First-principles data

When W at the Σ3(112)[11̄0] symmetric tilt GB in fcc Ir (substituting for Ir, 5.52 solute atoms per nm²) is calculated with r²SCAN (remark: the solute's site lies off the boundary plane), the nearest-neighbor W-Ir distance (shortest) is 2.64 Å, the minimum W-W internuclear distance is 2.72 Å, the W solute Bader net charge is 1.16 e and the GB expansion along the plane normal, referenced to the clean GB is 0.04 Å.